DFT results

pristine AlAs(110), reaction Te(C2H5)2(g) → TeC2H5* + C2H5* (dissociative adsorption; TeC2H5 goes to the As atom and C2H5 to the Al atom) at two bonded surface atoms (bare Al and bare As), simulation box cross-sectional area: 1.36 nm2 by r2SCAN+rVV10 → ZPE contribution to E<sub>a</sub> (from the adsorbed state) -0.09 eV, ZPE contribution to the barrier height measured from the separated reactants -0.07 eV, zero-point vibrational energy (ZPVE) correction to the adsorption energy prior to reaction 0.02 eV, ZPE correction to the reaction energy, separated reactants to product -0.02 eV
α-cristobalite SiO<sub>2</sub>(101) with 4.9 Q3 silanols (single Si-OH) per nm², reaction O-Ni(acac)* + H2 → O-NiH* + Hacac (co-reactant's ligand exchange; following O-H* + Ni(acac)2 → O-Ni(acac)* + Hacac; the grafted Ni is bonded to one O and one OH of the surface), slab model with a 1.63 nm² lateral cell by r2SCAN+rVV10 → ZPE(TS) − ZPE(adsorbed state) 0.03 eV, zero-point vibrational energy (ZPVE) correction to the TS energy, relative to the separated reactants 0.10 eV, ZPE contribution to the adsorption energy of the precursor state before reaction 0.07 eV, ZPE(separated products) − ZPE(separated reactants) 0.11 eV
Ge(111) surface with each topmost Ge atom bonded to one H atom, etch step (*Ge)GeBr3 → *GeBr + GeBr2(g) (GeBr2 leaving), simulation box with 1.25 nm² in-plane area by r2SCAN+rVV10 → ΔZPE‡ -0.02 eV, ΔZPE of reaction to the separated products -0.03 eV
hydroxyl-covered β-Ga<sub>2</sub>O<sub>3</sub>(010) surface bearing 5.8 terminal and 5.8 bridging OH groups nm⁻², reaction O-H* + AlCl3 → O-AlCl2* + HCl (first ligand exchange), slab model with a 1.37 nm² lateral cell by r2SCAN+rVV10 (remark: the saddle may be that of another motion) → zero-point vibrational energy correction to E<sub>a</sub>, relative to an intermediate -0.11 eV, zero-point vibrational energy (ZPVE) correction to the TS energy, relative to the separated reactants -0.08 eV
bare monoclinic WO<sub>3</sub>(001), reaction H2 → H* + H* (dissociative adsorption), slab model with a 1.08 nm² lateral cell by r2SCAN+rVV10 → ZPE(TS) − ZPE(adsorbed state) 0.01 eV, zero-point vibrational energy (ZPVE) correction to the TS energy, relative to the separated reactants 0.11 eV, ZPE contribution to the adsorption energy of the precursor state before reaction 0.09 eV, ZPE correction to the reaction energy, separated reactants → product 0.19 eV
adsorbate-free Si(100) reconstructed p(2×2) with buckled dimers, reaction Ti(NMe2)4 → Ti(NMe2)3* + NMe2* (dissociative adsorption), slab model with a 1.18 nm² lateral cell by r2SCAN+rVV10 (remark: crowded by its periodic images) → ZPE(TS) − ZPE(adsorbed state) 0.04 eV
otherwise clean GaAs(111)B-2×2, reaction C(CH3)3* → H* + CH2C(CH3)2(g) (β-hydride elimination; the group's β H atom goes to the As atom that bore the alkyl) at two atoms of one trimer (As-C(CH3)3 and bare As), slab model with a 1.66 nm² lateral cell by r2SCAN+rVV10 (remark: other bonds change too) → zero-point vibrational correction to E<sub>a</sub>, from the start of the path -0.22 eV
bare TiN(100), reaction SiH3* → SiH2* + H* (further dissociation; following SiH3(NiPr2) → SiH3* + NiPr2*; the grafted Si is bonded to no atom of the surface), 1.16 nm² cell by r2SCAN+rVV10 → zero-point vibrational energy correction to the barrier height -0.08 eV, ZPE contribution to the reaction energy ΔE -0.03 eV
pristine GaP(110), reaction As(CH3)3(g) → As(CH3)2* + CH3* (dissociative adsorption; As(CH3)2 goes to the P atom and CH3 to the Ga atom) at two bonded surface atoms (bare Ga and bare P), simulation box cross-sectional area: 1.25 nm2 by r2SCAN+rVV10 → ZPE contribution to E<sub>a</sub> (from the adsorbed state) -0.09 eV, ZPE contribution to the barrier height measured from the separated reactants -0.04 eV, zero-point vibrational energy (ZPVE) correction to the adsorption energy prior to reaction 0.05 eV, ZPE correction to the reaction energy, separated reactants to product 0.01 eV
bare TiO<sub>2</sub>(101) in the anatase structure, reaction Ti(NMe2)3* → Ti(NMe2)2* + NMe2* (further dissociation; following Ti(NMe2)4 → Ti(NMe2)3* + NMe2*; the grafted Ti is bonded to three O of the surface), simulation box cross-sectional area: 1.16 nm2 by r2SCAN+rVV10 → zero-point-energy contribution to the activation barrier -0.03 eV, zero-point correction to the reaction energy -0.01 eV
hydroxylated Al<sub>2</sub>O<sub>3</sub>(0001) of the α phase, with 15.3 bridging OH groups per nm², reaction O-H* + O-Mg(OH)* → (O)2Mg* + H2O (condensation; following O-H* + MgCp2 → O-Mg(C5H5)* + CpH and then O-Mg(C5H5)* + H2O → O-Mg(OH)* + CpH; the grafted Mg is bonded to one O and two OH of the surface), simulation box cross-sectional area: 1.37 nm2 by r2SCAN+rVV10 → zero-point-energy contribution to the activation barrier -0.08 eV, ΔZPE of the reaction to the separated products -0.08 eV
hydroxylated monoclinic ZrO<sub>2</sub>(001) surface bearing 7.5 bridging OH per nm², reaction O-TiCl3* + H2O → O-TiCl2(OH)* + HCl (co-reactant's ligand exchange; following O-H* + TiCl4 → O-TiCl3* + HCl; the grafted Ti is bonded to two O and one OH of the surface), simulation box cross-sectional area: 1.07 nm2 by r2SCAN+rVV10 → ZPE contribution to E<sub>a</sub> (from the adsorbed state) -0.04 eV, ZPE contribution to the barrier height measured from the separated reactants 0.08 eV, zero-point vibrational energy (ZPVE) correction to the adsorption energy prior to reaction 0.12 eV, ZPE contribution to ΔE<sub>rxn</sub> (separated products relative to separated reactants) -0.04 eV
diamond(110) with H covering the rest of the surface, reaction CH3* → CH2* + H* (decomposition of an adsorbed fragment; the group's H moves to a surface C atom that is bonded to its site) at two bonded surface atoms (C-CH3 and bare C), simulation box cross-sectional area: 1.07 nm2 by r2SCAN+rVV10 → zero-point-energy contribution to the activation barrier -0.16 eV, zero-point correction to the reaction energy -0.02 eV
dimerized Si<sub>0.5</sub>Ge<sub>0.5</sub>(100)-(2×1) with all dimer atoms singly capped by chlorine, etch step (*Ge)GeCl3 → *GeCl + GeCl2(g) (GeCl2 leaving; once the site has reacted with 2 HCl), at the Ge coordinated before reaction to three Cl (2.15, 2.15, 2.16 Å) and one Ge (2.49 Å), the 2.15 Å and 2.49 Å bonds breaking, 1.22 nm² cell by r2SCAN+rVV10 (remark: includes the strain of a crowded layer; one random arrangement of the alloy) → ΔZPE‡ -0.03 eV
clean (11-20) surface of InN, reaction N2H4(g) → N2H3* + H* (dissociative adsorption; N2H3 goes to the In atom and H to the N atom) at two bonded surface atoms (bare In and bare N), slab model with a 1.40 nm² lateral cell by r2SCAN+rVV10 → ZPE(TS) − ZPE(adsorbed state) -0.03 eV, zero-point vibrational energy (ZPVE) correction to the TS energy, relative to the separated reactants 0.02 eV, ZPE contribution to the adsorption energy of the precursor state before reaction 0.05 eV, ZPE correction to the reaction energy, separated reactants → product 0.02 eV
wurtzite ZnO(10-10), hydroxylated with 3.0 nm⁻² terminal OH, 3.0 nm⁻² bridging OH and 3.0 nm⁻² H<sub>2</sub>O, reaction O-H* + ZrCp(NMe2)3 → O-Zr(C5H5)(NMe2)2* + HNMe2 (first ligand exchange), slab model with a 1.34 nm² lateral cell by r2SCAN+rVV10 (remark: the saddle covers only a later part of the step; the saddle may be that of another motion) → zero-point vibrational correction to E<sub>a</sub>, from the start of the path 0.02 eV, zero-point vibrational energy (ZPVE) correction to the TS energy, relative to the separated reactants 0.10 eV
NiCl2(10-14), ligand transfer Cl* + Hdmae → dmae* + HCl (dmae = 2-dimethylaminoethoxide), which hands dmae to a top Ni atom (originally bonded to 5 Cl), 1.44 nm² cell by r2SCAN+rVV10 → ΔE<sub>ZPE</sub> for the barrier measured from the adsorbed state -0.15 eV, ZPE correction to E<sub>TS</sub> (referenced to separated reactants) -0.12 eV, zero-point energy contribution to the adsorption energy prior to reaction 0.03 eV
(0001)-oriented beta-Si<sub>3</sub>N<sub>4</sub> with surface concentrations of 6.0 NH<sub>2</sub>/nm2 and 6.0 NH/nm2, reaction N-H* + Al(NMe2)3 → N-Al(NMe2)2* + HNMe2 (first ligand exchange), simulation box cross-sectional area: 1.50 nm2 by r2SCAN+rVV10 → ZPE contribution to E<sub>a</sub> (from the adsorbed state) -0.10 eV, ZPE contribution to the barrier height measured from the separated reactants -0.06 eV, zero-point vibrational energy (ZPVE) correction to the adsorption energy prior to reaction 0.03 eV, ZPE contribution to ΔE<sub>rxn</sub> (separated products relative to separated reactants) -0.01 eV
bare Pt(111), reaction WCl5 → WCl4* + Cl* (dissociative adsorption), 1.07 nm² cell by r2SCAN+rVV10 (remark: its electronic state is in doubt) → ZPE(TS) − ZPE(adsorbed state) -0.01 eV, zero-point vibrational energy (ZPVE) correction to the TS energy, relative to the separated reactants 0.01 eV, ZPE contribution to the adsorption energy of the precursor state before reaction 0.03 eV, ZPE correction to the reaction energy, separated reactants → product 0.02 eV
amorphous Si2N2O with 1.7 NH2, 3.4 OH and 3.4 NH per nm², etch step (*NH)2(*O)SiF + HF(g) → (*NH)(*O)SiF2 + *NH2 (HF breaking the Si-N back bond, with a neighbouring group of the surface as the proton's relay), at a site where one Si atom starts bonded to F at 1.59, O at 1.64, N at 1.69, N at 1.71 Å, 1.18 nm² cell by r2SCAN+rVV10 (remark: one patch of a glass that a learned potential made; one site of one small amorphous model; the surface is metastable, as it has a lower form) → ΔE<sub>ZPE</sub> for the barrier measured from the adsorbed state 0.09 eV, ZPE correction to E<sub>TS</sub> (referenced to separated reactants) 0.14 eV, zero-point energy contribution to the adsorption energy prior to reaction 0.06 eV
H-passivated 4H-SiC(0001) surface with bilayer steps, reaction AlCH3(g) + H* → AlH(CH3)* (insertion in a surface bond) at a surface C atom at a step's edge, slab model with a 2.62 nm² lateral cell by r2SCAN+rVV10 → ZPE(TS) − ZPE(adsorbed state) -0.13 eV, zero-point vibrational energy (ZPVE) correction to the TS energy, relative to the separated reactants -0.11 eV, ZPE contribution to the adsorption energy of the precursor state before reaction 0.03 eV, ZPE correction to the reaction energy, separated reactants → product 0.00 eV
monoclinic HfO<sub>2</sub>(-111) with hydroxyl coverages of 2.3 OH/nm² (terminal) and 2.3 OH/nm² (bridging), reaction O-H* + O-Zr(NMe2)3* → (O)2Zr(NMe2)2* + HNMe2 (later ligand exchange; following O-H* + Zr(NMe2)4 → O-Zr(NMe2)3* + HNMe2; the grafted Zr is bonded to two O of the surface), slab model with a 1.31 nm² lateral cell by r2SCAN+rVV10 → zero-point vibrational energy correction to the barrier height -0.09 eV
bare zinc-blende ZnS(110), etch step ClF3(g) → ClF2 (on 1 S and 1 Zn) + F (on 1 Zn) (ClF3 breaking its Cl-F bond), periodic surface cell, 1.22 nm² in area by r2SCAN+rVV10 → ΔE<sub>ZPE</sub> for the barrier measured from the adsorbed state -0.01 eV, ZPE correction to E<sub>TS</sub> (referenced to separated reactants) 0.00 eV, zero-point energy contribution to the adsorption energy prior to reaction 0.01 eV, ZPE correction to the reaction energy (separated reactants → product) -0.02 eV
hydroxylated rutile SnO2(110), with 4.7 terminal OH and 4.7 bridging OH per nm², reaction O-H* + SnEt4 → O-SnEt3* + C2H6 (first ligand exchange), 1.29 nm² cell by r2SCAN+rVV10 (remark: other bonds change too; sensitive to the slab's thickness) → ZPE(TS) − ZPE(adsorbed state) -0.13 eV, zero-point vibrational energy (ZPVE) correction to the TS energy, relative to the separated reactants -0.13 eV, ZPE(separated products) − ZPE(separated reactants) 0.00 eV